First-principles data

an O vacancy near the interface of SiO2 on Si(001) (1.5 Å into the amorphous SiO2 from interface 2, at a site bonded to 2 Si) was studied in HISS (remark: one site in one model; shallow levels aren't counted), where its stable charge across the gap of Si equals 0.00 e.